Ba2PdCuZn6 in Fm-3m was studied in DFT (r2SCAN), where its ε_2^inter(3 eV) equals 10 and its ε_2^inter(5 eV) equals 5.0.
Sc6Ru5Ag in Immm was studied in DFT (r2SCAN), where its ε_2^inter(3 eV) equals 14 and its ε_2^inter(5 eV) equals 12.
Within DFT (r2SCAN), ScHf2Zn intermetallic in I4/mmm is found to have an ε_2^inter(0.5 eV) of 93, an ε_2^inter(0.75 eV) of 51, an ε_2^inter(1 eV) of 38, an ε_2^inter(1.25 eV) of 32, an ε_2^inter(1.5 eV) of 21 and an ε_2^inter(2 eV) of 17.
Y3IrZn3 intermetallic in C2/m was studied in DFT (r2SCAN), where its ε_2^inter(3 eV) equals 9.9 and its ε_2^inter(5 eV) equals 5.3.
Within DFT (r2SCAN), TiPd5Au2 intermetallic in I4/mmm is found to have an ε_2^inter(0.5 eV) of 60, an ε_2^inter(0.75 eV) of 58, an ε_2^inter(1 eV) of 62, an ε_2^inter(1.25 eV) of 46, an ε_2^inter(1.5 eV) of 42 and an ε_2^inter(2 eV) of 33.
Within DFT (r2SCAN), LaZn3In in Cmme is found to have an ε_2^inter(3 eV) of 13 and an ε_2^inter(5 eV) of 7.7.
AuIn6Sn2 in P-62m was studied in DFT (r2SCAN), where its ε_2^inter(0.5 eV) equals 161, its ε_2^inter(0.75 eV) equals 102, its ε_2^inter(1 eV) equals 95, its ε_2^inter(1.25 eV) equals 59, its ε_2^inter(1.5 eV) equals 45 and its ε_2^inter(2 eV) equals 27.
Mg3Pd2Zn7 intermetallic in R-3m was studied in DFT (r2SCAN), where its ε_2^inter(0.5 eV) equals 155, its ε_2^inter(0.75 eV) equals 76, its ε_2^inter(1 eV) equals 44, its ε_2^inter(1.25 eV) equals 39, its ε_2^inter(1.5 eV) equals 23 and its ε_2^inter(2 eV) equals 17.
Within DFT (r2SCAN), BaIn3Sn2 intermetallic in C2/m is found to have an ε_2^inter(0.5 eV) of 47, an ε_2^inter(0.75 eV) of 38, an ε_2^inter(1 eV) of 39, an ε_2^inter(1.25 eV) of 36, an ε_2^inter(1.5 eV) of 33 and an ε_2^inter(2 eV) of 28.
barium zinc gallium germanide (Ba2ZnGa3Ge4) in P-4m2 was studied in DFT (r2SCAN), where its ε_2^inter(3 eV) equals 20 and its ε_2^inter(5 eV) equals 6.9.
Within DFT (r2SCAN), Fe2Rh intermetallic in Cmcm is found to have an ε_2^inter(3 eV) of 21 and an ε_2^inter(5 eV) of 7.2.
Within DFT (r2SCAN), Pt3AuBe2 intermetallic in P4/mmm is found to have an ε_2^inter(0.5 eV) of 28, an ε_2^inter(0.75 eV) of 32, an ε_2^inter(1 eV) of 30, an ε_2^inter(1.25 eV) of 27, an ε_2^inter(1.5 eV) of 25 and an ε_2^inter(2 eV) of 19.